Within HSE, LiFe(PO4)(OH) [P-1] is found to have an ε<sub>∞</sub> of 3.27, an index of refraction of 1.81, a birefringence δ of 0.067, a normal-incidence reflectivity from ε<sub>∞</sub> of 0.083 and an electronic part of the polarisability (α<sub>el</sub>) of 9.01 Å³ per formula unit. As measured, it has a refractive index of 1.807 (tavorite, at 589 nm, mean index).
Within r2SCAN+U and HSE06, Na2UF6 [P-3] is found to have an ε<sub>∞</sub> of 2.29, an ionic permittivity of 8.45, an index of refraction of 1.51, a birefringence δ of 0.000, a normal-incidence reflectivity from ε<sub>∞</sub> of 0.042 and an electronic part of the polarisability (α<sub>el</sub>) of 8.25 Å³ per formula unit.
Within HSE, trigonal F<sub>6</sub>NiSrZn [P-31c] is found to have an ε<sub>∞</sub> of 2.14, an index of refraction of 1.46, a birefringence δ of 0.024, a normal-incidence reflectivity from ε<sub>∞</sub> of 0.035 and an electronic part of the polarisability (α<sub>el</sub>) of 8.27 Å³ per formula unit.
Within r2SCAN and r2SCAN+rVV10, monoclinic AgCa<sub>2</sub>LaSe<sub>4</sub> [P2/m] is found to have an ε<sub>∞</sub> of 6.25, an index of refraction of 2.50, a birefringence δ of 0.046, a normal-incidence reflectivity from ε<sub>∞</sub> of 0.184, an electronic part of the polarisability (α<sub>el</sub>) of 31.7 Å³ per formula unit and a highest polar longitudinal optical phonon frequency of 266 cm-1.
cubic antiperovskite NSbSr<sub>3</sub> was studied in HSE, where its ε<sub>∞</sub> equals 7.85, its index of refraction equals 2.80, its birefringence δ equals 0.000, its normal-incidence reflectivity from ε<sub>∞</sub> equals 0.225 and its electronic part of the polarisability (α<sub>el</sub>) equals 22.8 Å³ per formula unit.
NbO2F [Cc] was studied in HSE, where its ε<sub>∞</sub> equals 3.93, its index of refraction equals 1.98, its birefringence δ equals 0.315, its normal-incidence reflectivity from ε<sub>∞</sub> equals 0.109 and its electronic part of the polarisability (α<sub>el</sub>) equals 6.99 Å³ per formula unit.
Within HSE, α-Co<sub>2</sub>O<sub>7</sub>P<sub>2</sub> is found to have an ε<sub>∞</sub> of 3.01, an index of refraction of 1.73, a birefringence δ of 0.045, a normal-incidence reflectivity from ε<sub>∞</sub> of 0.072 and an electronic part of the polarisability (α<sub>el</sub>) of 11.6 Å³ per formula unit.
cubic Mg<sub>3</sub>S<sub>4</sub>Zn [P-43m] was studied in HSE, where its ε<sub>∞</sub> equals 4.06, its index of refraction equals 2.02, its birefringence δ equals 0.000, its normal-incidence reflectivity from ε<sub>∞</sub> equals 0.113 and its electronic part of the polarisability (α<sub>el</sub>) equals 21.1 Å³ per formula unit.
Within HSE, monoclinic B<sub>2</sub>Na<sub>3</sub>O<sub>6</sub>Sc [P2<sub>1</sub>/c] is found to have an ε<sub>∞</sub> of 2.75, an index of refraction of 1.66, a birefringence δ of 0.096, a normal-incidence reflectivity from ε<sub>∞</sub> of 0.061 and an electronic part of the polarisability (α<sub>el</sub>) of 11.6 Å³ per formula unit.
NaMn(SCN)3·3H2O [P-3, No. 147] was studied in HSE, where its ε<sub>∞</sub> equals 3.02, its index of refraction equals 1.74, its birefringence δ equals 0.197, its normal-incidence reflectivity from ε<sub>∞</sub> equals 0.072 and its electronic part of the polarisability (α<sub>el</sub>) equals 25.3 Å³ per formula unit.
Within r²SCAN, tetragonal Pt<sub>4</sub>S<sub>3</sub>Se [P-4m2] is found to have an ε<sub>∞</sub> of 13.2, an ionic permittivity of 1.12, an index of refraction of 3.63, a birefringence δ of 0.780, a normal-incidence reflectivity from ε<sub>∞</sub> of 0.323 and an electronic part of the polarisability (α<sub>el</sub>) of 29.7 Å³ per formula unit.
Within r2SCAN+U and HSE06, Mg3Co2O7 [Cmc21] is found to have an ε<sub>∞</sub> of 7.48, an ionic permittivity of 9.00, an index of refraction of 2.74, a birefringence δ of 0.299, a normal-incidence reflectivity from ε<sub>∞</sub> of 0.216 and an electronic part of the polarisability (α<sub>el</sub>) of 17.9 Å³ per formula unit.
Within r²SCAN, orthorhombic HoS<sub>3</sub>Sc [Pnma] is found to have an ε<sub>∞</sub> of 7.25, an ionic permittivity of 12.9, an index of refraction of 2.69, a birefringence δ of 0.084, a normal-incidence reflectivity from ε<sub>∞</sub> of 0.210 and an electronic part of the polarisability (α<sub>el</sub>) of 17.0 Å³ per formula unit.
Within HSE, BiInSe3 [Cmc21] is found to have an ε<sub>∞</sub> of 9.95, an index of refraction of 3.15, a birefringence δ of 0.557, a normal-incidence reflectivity from ε<sub>∞</sub> of 0.269 and an electronic part of the polarisability (α<sub>el</sub>) of 25.1 Å³ per formula unit.
V(BF4)F [C2/c] was studied in r2SCAN+U and HSE06 (remark: has imaginary modes), where its ε<sub>∞</sub> equals 1.91, its ionic permittivity equals 1.36, its index of refraction equals 1.38, its birefringence δ equals 0.043, its normal-incidence reflectivity from ε<sub>∞</sub> equals 0.026 and its electronic part of the polarisability (α<sub>el</sub>) equals 5.12 Å³ per formula unit.
Within r²SCAN, cubic perovskite F<sub>3</sub>HgRb is found to have an ε<sub>∞</sub> of 2.76, an index of refraction of 1.66, a birefringence δ of 0.000, a normal-incidence reflectivity from ε<sub>∞</sub> of 0.062, an electronic part of the polarisability (α<sub>el</sub>) of 8.26 Å³ per formula unit and a highest polar longitudinal optical phonon frequency of 447 cm-1.
monoclinic Sr(BrO<sub>3</sub>)<sub>2</sub>·H<sub>2</sub>O [C2/c] was studied in HSE, where its ε<sub>∞</sub> equals 2.81, its index of refraction equals 1.68, its birefringence δ equals 0.095, its normal-incidence reflectivity from ε<sub>∞</sub> equals 0.064 and its electronic part of the polarisability (α<sub>el</sub>) equals 14.2 Å³ per formula unit.
Within HSE, cubic AsRhTe [P2<sub>1</sub>3] is found to have an ε<sub>∞</sub> of 19.4, an index of refraction of 4.41, a birefringence δ of 0.000, a normal-incidence reflectivity from ε<sub>∞</sub> of 0.397 and an electronic part of the polarisability (α<sub>el</sub>) of 12.3 Å³ per formula unit.
tetragonal Bi<sub>2</sub>FePdZr<sub>2</sub> [I-42d] was studied in r²SCAN, where its ε<sub>∞</sub> equals 20.6, its ionic permittivity equals 12.6, its index of refraction equals 4.54, its birefringence δ equals 0.008, its normal-incidence reflectivity from ε<sub>∞</sub> equals 0.408 and its electronic part of the polarisability (α<sub>el</sub>) equals 26.3 Å³ per formula unit.
aeschynite-type CrO<sub>6</sub>WY was studied in HSE, where its ε<sub>∞</sub> equals 4.77, its index of refraction equals 2.19, its birefringence δ equals 0.093, its normal-incidence reflectivity from ε<sub>∞</sub> equals 0.138 and its electronic part of the polarisability (α<sub>el</sub>) equals 13.7 Å³ per formula unit.
Within r2SCAN and r2SCAN+rVV10, rhombohedral InSbTe<sub>3</sub> [R3m] is found to have an ε<sub>∞</sub> of 23.9, an ionic permittivity of 47.7, an index of refraction of 4.88, a birefringence δ of 0.686, a normal-incidence reflectivity from ε<sub>∞</sub> of 0.436 and an electronic part of the polarisability (α<sub>el</sub>) of 33.9 Å³ per formula unit.
double perovskite Ba<sub>2</sub>EuO<sub>6</sub>Sb was studied in r2SCAN and HSE06 (remark: has imaginary modes), where its ε<sub>∞</sub> equals 3.88, its index of refraction equals 1.97, its birefringence δ equals 0.000, its normal-incidence reflectivity from ε<sub>∞</sub> equals 0.107, its electronic part of the polarisability (α<sub>el</sub>) equals 18.0 Å³ per formula unit and its highest polar longitudinal optical phonon frequency equals 716 cm-1.
Within HSE, monoclinic S<sub>3</sub>SeZr<sub>2</sub> [C2/m] is found to have an ε<sub>∞</sub> of 7.59, an index of refraction of 2.75, a birefringence δ of 0.877, a normal-incidence reflectivity from ε<sub>∞</sub> of 0.218 and an electronic part of the polarisability (α<sub>el</sub>) of 23.8 Å³ per formula unit.
trigonal O<sub>6</sub>PdTeY [P-31c] was studied in HSE, where its ε<sub>∞</sub> equals 4.50, its index of refraction equals 2.12, its birefringence δ equals 0.313, its normal-incidence reflectivity from ε<sub>∞</sub> equals 0.129 and its electronic part of the polarisability (α<sub>el</sub>) equals 14.8 Å³ per formula unit.